DFT results

[MVS] 4H-SnS2 (remark: doubtful): directional harmonic mean hole mass ⟨1/m_h*⟩⁻¹ = 1.476 m0